Calculated properties

| Crystal | Symmetry | System | Theory | Remark | Result |
|---|---|---|---|---|---|
| HfPd2Cu | I4/mmm, No. 139 | - | r²SCAN | - | DOS within ~0.2 eV of EF 0.361 states/eV per atom; mean carrier speed at the Fermi energy 5.621 10⁵ m/s |
| Nb4AuZnC2 | P-6m2, No. 187 | - | LDA | - | DOS within ~0.2 eV of EF 0.520 states/eV per atom |
| SnGe3C2 | P3m1, No. 156 | -0.8% biaxial strain in the (0001) plane | PBEsol | - | DOS within ~0.2 eV of EF 0.178 states/eV per atom; strain energy 1.468 meV/atom; direction-averaged in-plane stress σip (positive for tension) -1.667 GPa |
| MgScCu2Ga2 | P-3m1, No. 164 | - | HSE06 | - | DOS within ~0.2 eV of EF 0.374 states/eV per atom |
| LiY2Ag | P4/mmm, No. 123 | - | LDA+SOC | - | DOS within ~0.2 eV of EF 0.924 states/eV per atom; mean carrier speed at the Fermi energy 3.121 10⁵ m/s |
| BaZn2Sn3 | P6/mmm, No. 191 | - | WC | doubtful | DOS within ~0.2 eV of EF 0.372 states/eV per atom |
| germanium telluride | Cmc2_1, No. 36 | - | LDA | - | DOS within ~0.2 eV of EF 0.253 states/eV per atom; mean carrier speed at the Fermi energy 4.433 10⁵ m/s |
| TiCo4Ga | F-43m, No. 216 | - | PBEsol | - | DOS within ~0.2 eV of EF 1.312 states/eV per atom; spin polarization near the Fermi level -37.94 %; G_VRH 76.68 GPa; VRH Young's modulus 201.3 GPa; elastic constant C11 266.3 GPa; elastic constant C12 135.3 GPa |
| C54-titanium disilicide | - | -1.6% biaxial strain in the (100) plane | optB88-vdW | - | DOS within ~0.2 eV of EF 0.357 states/eV per atom |
| ScPt5Si | P4/mmm, No. 123 | - | LDA | - | DOS within ~0.2 eV of EF 0.358 states/eV per atom |
| NiCu2Al | P4/mmm, No. 123 | - | LDA | - | DOS within ~0.2 eV of EF 0.453 states/eV per atom; mean carrier speed at the Fermi energy 5.510 10⁵ m/s; G_VRH 70.91 GPa; VRH Young's modulus 189.1 GPa; elastic constant C11 235.6 GPa; elastic constant C12 180.4 GPa |
| CaZnSn | P6_3mc, No. 186 | at 1.5 GPa | PBEsol | - | DOS within ~0.2 eV of EF 0.120 states/eV per atom |
| BaPdInZn2 | I4mm, No. 107 | - | r²SCAN | - | DOS within ~0.2 eV of EF 0.534 states/eV per atom; polarization-averaged intraband plasma energy 3.876 eV; basal-plane Drude plasma energy ħω_p 3.965 eV; Drude plasma frequency for light polarized along c 3.691 eV; directionally averaged resistivity–mean free path product 21.91 10⁻¹⁶ Ω m²; ρλ figure of merit for basal-plane transport 22.29 10⁻¹⁶ Ω m² |
| HfNbMo3 | R3m, No. 160 | - | PBEsol | - | DOS within ~0.2 eV of EF 0.666 states/eV per atom; G_VRH 83.69 GPa; VRH Young's modulus 222.3 GPa; elastic constant C11 320.3 GPa; elastic constant C12 167.9 GPa; elastic constant C13 171.8 GPa |
| dititanium carbide | Cmcm, No. 63 | on the lattice of Ti2O | PBEsol | - | DOS within ~0.2 eV of EF 0.596 states/eV per atom; polarization-averaged intraband plasma energy 3.838 eV; directionally averaged resistivity–mean free path product 11.59 10⁻¹⁶ Ω m² |
| MoGeAs | P4/nmm | on the lattice of NbGeAs | PBEsol | - | DOS within ~0.2 eV of EF 0.738 states/eV per atom; polarization-averaged intraband plasma energy 3.758 eV; basal-plane Drude plasma energy ħω_p 3.939 eV; Drude plasma frequency for light polarized along c 3.367 eV; directionally averaged resistivity–mean free path product 12.49 10⁻¹⁶ Ω m²; ρλ figure of merit for basal-plane transport 11.76 10⁻¹⁶ Ω m² |
| dihafnium sulfide | P-3m1, No. 164 | - | LAK | - | DOS within ~0.2 eV of EF 0.235 states/eV per atom; mean carrier speed at the Fermi energy 5.703 10⁵ m/s |
| InB3P2Sb2 | P3m1, No. 156 | - | r²SCAN+D3(BJ)-ATM | - | DOS within ~0.2 eV of EF 0.120 states/eV per atom |
| ScPtPd2 | P4/mmm, No. 123 | at 10 GPa | PBEsol+SOC | - | DOS within ~0.2 eV of EF 0.753 states/eV per atom |
| TaAlW6 | P4/mmm | - | WC | doubtful | DOS within ~0.2 eV of EF 0.743 states/eV per atom |
| W2AlC | P6_3/mmc, No. 194 | on the lattice of Ti2AlC | TM | - | DOS within ~0.2 eV of EF 0.636 states/eV per atom |
| Au2CuSbSe4 | I-42m | - | AM05 | - | DOS within ~0.2 eV of EF 0.480 states/eV per atom |
| HfVCN | Pmn21 | - | HSE06 | - | DOS within ~0.2 eV of EF 0.130 states/eV per atom |
| NbMoCN | R3m, No. 160 | at 2.5 GPa | LDA | - | DOS within ~0.2 eV of EF 0.415 states/eV per atom; mean carrier speed at the Fermi energy 5.101 10⁵ m/s |
| La2AgCuSi2 | P-6m2, No. 187 | - | HSE06 | - | DOS within ~0.2 eV of EF 0.202 states/eV per atom; G_VRH 50.79 GPa; VRH Young's modulus 126.1 GPa; elastic constant C11 166.9 GPa; elastic constant C12 51.95 GPa; elastic constant C13 48.68 GPa |
| VTiB2 | Amm2 | at 10 GPa | PBEsol+SOC | - | DOS within ~0.2 eV of EF 0.451 states/eV per atom |
| CoMo3 | Immm, No. 71 | - | LDA | - | DOS within ~0.2 eV of EF 1.242 states/eV per atom; mean carrier speed at the Fermi energy 2.977 10⁵ m/s; spin polarization near the Fermi level -20.78 %; maximum local spin moment 0.891 μB |
| PdSi2 | Pnnm, No. 58 | - | WC | - | DOS within ~0.2 eV of EF 0.314 states/eV per atom |
| TiNbMoGe | P4mm, No. 99 | - | MS0 | - | DOS within ~0.2 eV of EF 0.705 states/eV per atom; mean carrier speed at the Fermi energy 3.532 10⁵ m/s |
| Pd2In | Fd-3m | - | TPSS | - | DOS within ~0.2 eV of EF 0.716 states/eV per atom |
| Ca2CuZn6 | P-3m1, No. 164 | - | r²SCAN+rVV10+SOC | doubtful | DOS within ~0.2 eV of EF 0.384 states/eV per atom |
| Ti2CuAl3 | Cmmm, No. 65 | on the lattice of Ti2PtAl3 | PBEsol | - | DOS within ~0.2 eV of EF 0.559 states/eV per atom; polarization-averaged intraband plasma energy 3.418 eV; directionally averaged resistivity–mean free path product 16.54 10⁻¹⁶ Ω m² |